Task: estimate the MGGAC result for the (11-20) surface of NbRuGe (space group P-6m2) (4.2 Å film) (remark: doubtful).
Answer: density of states within about 0.2 eV of the Fermi energy 0.778 states/eV per atom

Task: estimate the LDA result for the tetragonal Nb<sub>8</sub>Rh (110) surface (space group I4/mmm, no. 139) (6.8 Å film).
Answer: density of states within about 0.2 eV of the Fermi energy 1.199 states/eV per atom

Q: What does WC give for a (11-20) slab of rhombohedral Cr<sub>2</sub>C (dichromium carbide) (space group R-3m, no. 166) (6.9 Å film)?
A: The density of states within about 0.2 eV of the Fermi energy is 1.010 states/eV per atom, the spin polarization around the Fermi energy is 9.60 % and the largest single-site spin moment (m<sub>max</sub>) is 1.582 μ_B.

Task: estimate the r2SCAN result for the monoclinic La<sub>3</sub>Ni<sub>4</sub>Ga<sub>2</sub> (010) surface (space group C2/m, no. 12) (4.2 Å film).
Answer: density of states within about 0.2 eV of the Fermi energy 0.726 states/eV per atom